DFT results

| crystal | symmetry | case | functional | ionization potential [eV] |
|---|---|---|---|---|
| orthorhombic Ba2MgBi2 (100) surface | Cmc21, no. 36 | 9.9 Å slab | HSEsol | 3.7 |
| monoclinic HgPb2Br4 (110) surface | C2/m, no. 12 | 4.2 Å slab | HSE06 hybrid DFT | 6.8 |